crystal, case, method, mean molybdenum–carboxyl oxygen bond length [Å], average molybdenum–oxo bond length [Å], average molybdenum–hydroxide bond distance [Å], number of H-bonds donated by the solute to the outer waters, H-bond count with outer waters (solute as acceptor)
[MoO2(C3H2O4)(C3H3O4)(OH)]2- (solvent: water), "octahedral, singlet, ligand bound by 3 carboxyl O, protonated at carboxyl O; ligand, in any protonation state: malonate", B3LYP-D4/C-PCM with 12 explicit outer waters, 2.171, 1.712, 1.900, 0.00, 8